compound & symmetry & case & functional & surface energy [J/m²] \\
\hline
LaTiGe₃ & P6₃/mmc & (101̄2) facet & r2SCAN & 1.28 \\